Calculated properties

α-germanium(II) telluride, Be replacing Ge by HSE06 => distance from the Be atom to its nearest neighbour, Te (charge 0) 2.39 Å, displacement of the Be atom from the lattice site (charge 0) 0.98 Å